Rb2SBr4 (space group I4/mmm, No. 139), +3% shear strain between [100] and [001] by PBEsol (remark: doubtful: two programs disagree under PBEsol) -> direction-averaged hole mass mh (harmonic mean) 5.038 m0